GeSi3 (P-4m2), Sr on Si's site, an ordered alloy, on the 2g site with 2 Si + 2 Ge neighbours at a mean 2.38 Å
functional: DD-RSH-CAM
remark: may be too deep; a charge may not be stable; this method missed its lab check
transition level above valence band (0/-1): 0.63 eV
transition level below conduction band (0/-1): 0.26 eV